DFT results

Rb2PdS in Cmcm was studied in HSE06, where its theoretical smallest direct band-gap energy E_g,dir equals 1.38 eV, its theoretical band gap with SOC equals 1.36 eV, its crystal density equals 4.54 g/cc and its energy relative to competing phases equals -3 meV atom⁻¹. The (001) surface plane of Nb2PtTe4 in C2/m was studied in r2SCAN, where its surface energy γ equals 0.39 J/m2. The (11-1) surface of Li8HgSn11Br32 in C2/m was studied in r2SCAN, where its surface energy γ equals 0.07 J/m2. The (311) surface plane of ZrZn4 in Fm-3m was studied in r2SCAN, where its surface energy γ equals 1.54 J/m2. Within r2SCAN, CaSmSi2 in Pmmn is found to have a bulk modulus B_0 of 71 GPa. BaPd2Se3 in P212121 was studied in r2SCAN, where its E_f equals -1.01 eV atom⁻¹. K4Nb9O16 in Fmm2 was studied in LDA, where its magnetic moment per atom equals 0.00 μ_B/atom. Bi2MgO4 in P42/mbc was studied in HSE06, where its theoretical smallest direct band-gap energy E_g,dir equals 3.31 eV.